* CdK₄PSb (space group #160): DFT (r2SCAN) net magnetization 0.0 μB/atom
* NiHfTe (space group P4/nmm): r2SCAN+rVV10 net magnetization 0.0 μB/atom
* Mg₄PS₄Sc (space group #87): DFT (r2SCAN) net magnetization 0.0 μB/atom
* Cr₂RuS₅ (space group #15): r2SCAN+rVV10 net magnetization 0.0 μB/atom
* AlMnO₅Zr (space group #99): r2SCAN+U (remark: the magnetic order is undecided) net magnetization 0.5 μB/atom
* InOTa (space group #11): DFT (r2SCAN) net magnetization 0.0 μB/atom
* Cs2Fe2HfO3(PO4)2 (space group R32): r2SCAN+U net magnetization 0.0 μB/atom
* gamma-Mg₂O₄Si: r2SCAN+rVV10 net magnetization 0.0 μB/atom
* FMg₂Se₄V (space group #2): r2SCAN+rVV10 net magnetization 0.0 μB/atom
* Cl₂Cs₂I₄Sn (space group #12): DFT (r2SCAN) net magnetization 0.0 μB/atom
* InVO3 (space group I212121): r2SCAN+U (remark: the magnetic order is undecided) net magnetization 0.4 μB/atom
* CsCuFe2Se4 (space group Pma2): DFT (r2SCAN) net magnetization 0.0 μB/atom